Simulation summary

| Crystal | System | Functional | Remark | Result |
|---|---|---|---|---|
| (101)-oriented α-cristobalite SiO2 capped with 4.9 Cl atoms per nm² of surface | bis(cyclopentadienyl)ruthenium adsorbed, supercell area of 1.63 nm² | transition-state theory on optB88-vdW//r2SCAN+rVV10 | not checked against measurements | kB T² d ln k_des/dT for molecular desorption at 250 °C 0.51 eV; lg(k_des/s⁻¹), molecular desorption, T = 150 °C 10.1; lg(k_des/s⁻¹), molecular desorption, T = 250 °C 11.3; lg(k_des/s⁻¹), molecular desorption, T = 350 °C 12.1; lg(k_des/s⁻¹), molecular desorption, T = 450 °C 12.7 |
| clean molybdenum (110) surface | reaction MoO2Cl2 → MoOCl2* + O* at a full inhibitor layer of hexanethiol (bound by HexSH → C6H13S* + ½ H2; 5.9 per nm²), less one molecule per cell,, supercell area of 1.54 nm² | r2SCAN+rVV10 | not checked against measurements; the inhibitors move aside, over an unknown barrier; the reference layer relaxed to a lower form; the top may be a constrained point on the way into the layer | transition-state energy relative to the separated reactants -0.40 eV; change in transition-state energy due to the inhibitor (inhibited − uninhibited, most favorable site on each) 4.76 eV |
| bare TiN(100) | (ethylcyclopentadienyl)(pyrrolyl)ruthenium adsorbed on a full inhibitor layer of butanethiol (bound by BuSH → C4H9S* + ½ H2; 5.6 per nm²), 1.78 nm² cell | r2SCAN+rVV10 | not checked against measurements; its electronic state is in doubt; the reference layer relaxed to a lower form | adsorption energy for molecular (undissociated) adsorption, negative if favorable -0.44 eV |
| OH-terminated amorphous HfO2 (6.7 OH nm⁻²) | HfCl4 adsorbed on a full inhibitor layer of 1-hexyne (bound by BuCCH + OH* → C6H9* + H2O; 5.0 per nm²), less one molecule per cell,, supercell area of 1.19 nm² | HSE06-D3(BJ)//r2SCAN+rVV10 | not checked against measurements; it binds more strongly between the inhibitors; one patch of a glass that a learned potential made | adsorption energy for molecular (undissociated) adsorption, negative if favorable -0.69 eV |
| clean iridium (111) surface | reaction MoCl5 → MoCl4* + Cl* at a full inhibitor layer of aniline (bound by aniline → aniline*; 1.3 per nm²), supercell area of 1.59 nm² | r2SCAN+rVV10 | - | reacting Mo–Cl bond distance at the saddle point 3.53 Å; reacting Mo–Ir bond distance at the saddle point 2.34 Å; reacting Cl–Ir bond distance at the saddle point 2.37 Å |
| clean copper (111) surface | reaction Cu(hfac)2 → Cu(hfac)* + hfac* (Cu(hfac)2 = bis(hexafluoroacetylacetonato)copper) at a full inhibitor layer of aniline (bound by aniline → C6H6N* + ½ H2; 5.4 per nm²), less one molecule per cell,, surface cell area 1.48 nm², p = 10 Pa | transition-state theory on rev-vdW-DF2//r2SCAN+rVV10 | not checked against measurements; a lower path may exist; crowded by its periodic images; from a constrained structure, not a true saddle; other bonds change too; the final products' energy is unknown; with estimated vibrations | log10 of the net rate per site in s⁻¹ at 150 °C, for this reaction in the absence of competing ones -55.2; log10 of the net rate per site in s⁻¹ at 250 °C, for this reaction in the absence of competing ones -44.9; log10 of the net rate per site in s⁻¹ at 350 °C, for this reaction in the absence of competing ones -37.8 |
| a-Si3N4 with 4.3 NH2/nm² and 4.3 NH/nm² | reaction [C8H17O3P]H* + Hf(NMe2)4 → [C8H17O3P]Hf(NMe2)3* + HNMe2 (Hf(NMe2)4 = tetrakis(dimethylamido)hafnium) at a full inhibitor layer of octylphosphonic acid (bound by OctPO3H2 + NH2* → PC8H18O3* + NH3; 4.3 per nm²), supercell area of 1.16 nm² | optB88-vdW//r2SCAN+rVV10 | not checked against measurements; from a constrained structure, not a true saddle; its edge-sharing tetrahedra may be unusually reactive; one patch of a glass that a learned potential made; the slab has a lower form | transition-state energy relative to the separated reactants 3.65 eV; Ea from the adsorbed state 4.51 eV |
| disordered RuO2 layer on Ru(0001), with 3.8 OH per nm² (a model of ruthenium's native oxide) | bis(ethylcyclopentadienyl)ruthenium adsorbed on a full inhibitor layer of pyridine (bound by pyridine → pyridine*; 1.9 per nm²), less one molecule per cell,, 1.57 nm² cell | optB88-vdW//r2SCAN+rVV10 | not checked against measurements; its electronic state is in doubt; one patch of a glass that a learned potential made | adsorption energy for molecular (undissociated) adsorption, negative if favorable -1.67 eV |
| a-TiO2 (4.1 OH/nm²) after the reaction O-H* + Mo(NtBu)2(NMe2)2 → O-Mo(NtBu)2(NMe2)* + HNMe2 | reaction Mo(NtBu)2(NMe2)* + H2 → MoH(NtBu)(NHtBu)(NMe2)* (with further changes of bonds), surface cell area 1.46 nm², p = 10 Pa | transition-state theory on optB88-vdW//r2SCAN+rVV10 | not checked against measurements; one patch of a glass that a learned potential made; other bonds change too; the precursor's own reaction is doubtful; the product can fall back, so it assumes a further step that takes 1 s; with estimated vibrations | log10 of the net rate per site in s⁻¹ at 150 °C, for this reaction in the absence of competing ones -4.7; log10 of the net rate per site in s⁻¹ at 250 °C, for this reaction in the absence of competing ones -4.3; log10 of the net rate per site in s⁻¹ at 350 °C, for this reaction in the absence of competing ones -5.4; log10 of the net rate per site in s⁻¹ at 450 °C, for this reaction in the absence of competing ones -6.3 |
| w-CoO(0001) with a bridging OH density of 5.7 × 10¹⁴ cm⁻² (Co native oxide model) | reaction [C4H9S]* + Ru(tmm)(CO)3 → [C4H9S]Ru(tmm)(CO)2* + CO (Ru(tmm)(CO)3 = tricarbonyl(trimethylenemethane)ruthenium) at a full inhibitor layer of butanethiol (bound by BuSH + OH* → C4H9S* + H2O; 5.7 per nm²), surface cell area 1.40 nm², p = 10 Pa | transition-state theory on r2SCAN+rVV10 | not checked against measurements; from a constrained structure, not a true saddle; the final products' energy is unknown; with estimated vibrations | log10 of the net rate per site in s⁻¹ at 150 °C, for this reaction in the absence of competing ones -71.8; log10 of the net rate per site in s⁻¹ at 250 °C, for this reaction in the absence of competing ones -58.2; log10 of the net rate per site in s⁻¹ at 350 °C, for this reaction in the absence of competing ones -48.9 |
| Ru(0001), with a full layer of H in fcc hollows | tricarbonyl(trimethylenemethane)ruthenium adsorbed, 1.01 nm² cell | optB88-vdW//r2SCAN+rVV10 | not checked against measurements | adsorption energy for molecular (undissociated) adsorption, negative if favorable -0.57 eV |
| Si(110), with one H on each top Si atom | reaction Si-H* + Hf(NEtMe)4 → Si-NEtMe* + HfH(NEtMe)3 (Hf(NEtMe)4 = tetrakis(ethylmethylamido)hafnium), 1.25 nm² cell | optB88-vdW//r2SCAN+rVV10 | not checked against measurements | E(separated products) − E(separated reactants) 0.61 eV |
| W(110), with half a layer of O in threefold hollows (2×1) | tetrakis(dimethylamido)hafnium adsorbed on a full inhibitor layer of aniline (bound by aniline → C6H6N* + ½ H2; 3.5 per nm²), less one molecule per cell,, 1.70 nm² cell | transition-state theory on optB88-vdW//r2SCAN+rVV10 | not checked against measurements; with estimated vibrations | kB T² d ln k_des/dT for molecular desorption at 250 °C 1.20 eV; lg(k_des/s⁻¹), molecular desorption, T = 150 °C 4.8; lg(k_des/s⁻¹), molecular desorption, T = 250 °C 7.5; lg(k_des/s⁻¹), molecular desorption, T = 350 °C 9.4 |
| fully OH-covered 4H-SiC(0001) with one OH on each top Si site | reaction Mo(PhEt)2 → Mo(PhEt)* + PhEt (Mo(PhEt)2 = bis(ethylbenzene)molybdenum), supercell area of 0.98 nm² | HSE06-D3(BJ)//r2SCAN+rVV10 | not checked against measurements; its electronic state is in doubt; on the hexagonally stacked one of this polytype's two terraces; the path was followed in a higher electronic state | energy of the adsorbed products relative to the separated reactants 0.29 eV; product desorption energy 0.74 eV |
| clean cobalt (0001) surface | reaction C4H10O3P* + H2 → BuPO3H2 + H* at a full inhibitor layer of butylphosphonic acid (bound by BuPO3H2 → PC4H10O3* + ½ H2; 5.4 per nm²), surface cell area 1.47 nm², p = 10 Pa | transition-state theory on r2SCAN+rVV10 | this method missed its lab check on layers' densities and losses; the loss may only thin the layer | log10 of the net rate per site in s⁻¹ at 150 °C, for this reaction in the absence of competing ones -7.6; log10 of the net rate per site in s⁻¹ at 250 °C, for this reaction in the absence of competing ones -5.6; log10 of the net rate per site in s⁻¹ at 350 °C, for this reaction in the absence of competing ones -4.3; log10 of the net rate per site in s⁻¹ at 450 °C, for this reaction in the absence of competing ones -3.3 |
| clean CoSi2(111) surface with Si-Co-Si trilayer termination | reaction C5H14NSi* → CH3* + C4H11NSi* at a full inhibitor layer of (dimethylamino)trimethylsilane (bound by SiMe3(NMe2) → SiC5H14N* + H*; 2.7 per nm²), supercell area of 1.10 nm² | transition-state theory on rev-vdW-DF2//r2SCAN+rVV10 | r2SCAN+rVV10 missed its lab check on layers' densities and losses; with estimated vibrations | Arrhenius activation energy of the forward reaction at 250 °C 2.45 eV; base-10 logarithm of the forward rate constant in s⁻¹ at 250 °C -10.7 |
| amorphous Al2O3 with 7.2 OH per nm² | reaction [C8H18O3P]H* + MoCl5 → [C8H18O3P]MoCl4* + HCl at a full inhibitor layer of octylphosphonic acid (bound by OctPO3H2 → OctPO3H2*; 4.5 per nm²), 1.11 nm² cell | rev-vdW-DF2//r2SCAN+rVV10 | not checked against measurements; a chelated product may be lower; one patch of a glass that a learned potential made; the reference layer relaxed to a lower form; the slab has a lower form | E(separated products) − E(separated reactants) 1.98 eV |
| clean platinum (111) surface | reaction [C2H3O2]* + Hf(NMe2)4 → NMe2* + [C2H3O2]Hf(NMe2)3* (Hf(NMe2)4 = tetrakis(dimethylamido)hafnium) at a full inhibitor layer of acetic acid (bound by AcOH → C2H3O2* + ½ H2; 7.2 per nm²), less one molecule per cell,, supercell area of 1.67 nm² | rev-vdW-DF2//r2SCAN+rVV10 | not checked against measurements; from a constrained structure, not a true saddle | transition-state energy relative to the separated reactants 2.62 eV; Ea from the adsorbed state 3.74 eV |
| bare C54-TiSi2(001) slab | reaction C4H9S* + H2 → BuSH + H* at a full inhibitor layer of butanethiol (bound by BuSH → C4H9S* + H*; 5.1 per nm²), surface cell area 1.57 nm², p = 10 Pa | transition-state theory on optB88-vdW//r2SCAN+rVV10 | r2SCAN+rVV10 missed its lab check on layers' densities and losses; the slab has a lower form | −kB d ln k_des/d(1/T) of the gaseous product at 250 °C 1.52 eV; log10 of the first-order rate constant for desorption of the gaseous product in s⁻¹ at 250 °C 3.4 |